Calculated properties

Q: What does DFT-r2SCAN give for orthorhombic Al4CuPtCa2 (space group Amm2)?
A: The K0 is 64 GPa.

Task: estimate the r²SCAN+rVV10 result for trigonal CrGa2Te4 (space group P-3m1).
Answer: K0 32 GPa